Computed values

Os8Al9 intermetallic (space group #139) by DFT (r2SCAN) -> density 12.75 g/cc, formation energy ΔE_cp relative to the most competing phases 34 meV atom⁻¹, crystal binding energy relative to isolated atoms 6.19 eV per atom, Fermi-level density of states 0.59 per eV per atom
Ag2InAlSe4 (silver indium aluminum selenide) (space group #7) by r2SCAN+rVV10 -> density 5.39 g/cc, formation energy ΔE_cp relative to the most competing phases 3 meV atom⁻¹, crystal binding energy relative to isolated atoms 3.54 eV per atom
BaAuIn (space group P63/mmc) by DFT (r2SCAN) -> density 7.96 g/cc, formation energy ΔE_cp relative to the most competing phases 67 meV atom⁻¹, crystal binding energy relative to isolated atoms 3.29 eV per atom, Fermi-level density of states 0.70 per eV per atom
osmium sesquisilicide (Os2Si3) (space group #164) by DFT (r2SCAN) -> density 10.74 g/cc, crystal binding energy relative to isolated atoms 6.22 eV per atom, Fermi-level density of states 0.329 per eV per atom [experiment: Os2Si3 (orthorhombic Ru2Ge3 type, Pbcn): density = 11.15 g/cm³ (X-ray density)]